We ran BEEF-vdW on YMn2Sn2 in I4/mmm (remark: not the ground state) and found that its average volume per atom is 22.2 Å³/atom.
We ran vdW-DF2 on trigonal Rb2LiIrBr6 in P-3m1 and found that its average volume per atom is 32.0 Å³/atom.
We ran r²SCAN+D3(BJ)-ATM on tetragonal Ca4AsSeSCl in I-4m2 and found that its minimum optical phonon frequency ω_min at the Γ point (imaginary modes negative) is 94.87 1/cm, its mean electronic dielectric constant ε_∞ is 5.311 and its polarization-averaged long-wavelength refractive index is 2.305.
When monoclinic K2BaSrI6 in C2/m is calculated with MS-B86bl, the harmonic mean of the directional hole effective masses is 1.393 m₀.
We ran PET-OMat-S (machine-learned potential) on tetragonal Co4NiPtGa6 in I4/mmm and found that its average volume per atom is 12.6 Å³/atom.
We ran LDA on cubic Ba2TiSnO6 in Fm-3m (remark: doubtful: the cell and its end members may not have kept one structure) and found that its alloy formation enthalpy from the Pm-3m parent compounds BaSnO3 and BaTiO3 is -9.697 meV/atom.
When Al4P3As in R-3m is calculated with PBEsol, the average volume per atom is 16.5 Å³/atom.
When Cs2K2CdP2 in R-3m is calculated with r2SCAN (remark: without LO-TO splitting), the ω_max(Γ) is 345 1/cm.
When trigonal B3PAsSb in P3m1 is calculated with PBEsol, the low-frequency dielectric constant is 10.7.
When cubic Nb3Te in Pm-3n is calculated with r²SCAN-L, the D(E) averaged from about 0.2 eV below to about 0.2 eV above E_F is 0.566 states/eV per atom.
When CsLiPtF6 in P312 is calculated with PBEsol, the bulk elastic modulus is 25 GPa.
We ran LDA on tetragonal SrZn2AlSi in I4mm (remark: doubtful: it includes the strain energy of another functional's geometry) and found that its formation energy is -0.31 eV/atom.